Computed values

According to HSE, PbBPO5 (P3_121) (+1.2% biaxial strain parallel to (10-10)) has an E_onset (α = 10 μm⁻¹) of 6.367 eV, a 589 nm reflectivity of 8.316 %, a refractive index n (λ = 589 nm) of 1.810, an optical constant k at λ = 589 nm of 0.000, a refractive index n (λ = 193 nm) of 2.366 and an optical constant k at λ = 193 nm of 0.168.

According to PET-OMat-S (machine-learned potential), Nb6FePd (Pm-3) (remark: without LO-TO splitting) has a highest-frequency Γ mode without LO–TO splitting of 283 cm⁻¹.

According to MACE-MPA-0 (machine-learned potential), Mg2SnSe4 (Cmc21) has a frequency of the lowest Γ-point optical mode (negative values denote imaginary frequencies) of 23.51 cm⁻¹.

At the MACE-MPA-0 (machine-learned potential) level, KNa2YCl6 (R3) (-3% biaxial strain parallel to (0001)) shows an elastic strain energy of 4.947 meV atom⁻¹ and a mean in-plane stress σ∥ (positive = tensile) of -0.909 GPa.

At the HSE level, FeCo9Pt2 (P3m1) (remark: doubtful: the cell isn't fully relaxed) shows an electronic density of states near the Fermi level (within about 0.4 eV) of 0.298 states/eV per atom, a spin polarization P close to the Fermi level of -18.42 % and a maximum site-projected spin moment of 3.203 μ_B.

According to r2SCANh, BaZrSn2O6 (P4mm) has a calculated band gap of 3.82 eV.

At the GGA-PBEsol level, Ti2CrCoPt2Al2 (Pmmm) (+1.5% uniaxial strain parallel to [100]) shows a maximum first-shell bond length around aluminum of 3.073 Å and an average lateral strain of -0.508 %.

According to HSE06@PBE, beta-Si3N4 (P63/m) (-2.4% uniaxial strain along [0001]) has a calculated band gap of 5.93 eV. In the lab, unstrained Si3N4 (amorphous) shows a band gap of 4.8 eV (photoelectron spectroscopy).

At the PBEsol+DMFT level, MnFe2PdNi2 (Pmmm) shows a maximum PM-phase persistent d-shell moment of 3.133 μ_B and a max. instantaneous d moment of 3.401 μ_B.

According to r²SCAN, NiAu5Ga2Bi2 (P3m1) has an electronic density of states near the Fermi level (within about 0.2 eV) of 0.382 states/eV per atom.

According to HSE, ScTiTa2O8 (P2) (using the LuScTa2O8 cell parameters) has a maximum site-projected spin moment of 0.886 μ_B.

According to PBEsol+DMFT, VOF3 (Aem2) has a maximum PM-phase persistent d-shell moment of 0.061 μ_B and a max. instantaneous d moment of 1.383 μ_B.

At the HSE level, a free-standing 2D crystal of ZrSnSSe3 (uniaxially strained in-plane by +2%, normal to a shortest lattice vector, remaining dimensions unchanged) (remark: doubtful) shows an electron affinity (EA) of 5.67 eV.

According to GGA-PBEsol, MgMnCoPt (P-43m) has a ΔHf of -0.19 eV atom⁻¹.

At the HSE level, SrSnTi2O6 (R3) shows a ΔHf of -2.81 eV atom⁻¹.

According to r2SCAN+rVV10, pyrochlore Lu2V2O7 (Fd-3m) (spins ferromagnetic) has a calculated band gap of 0.00 eV.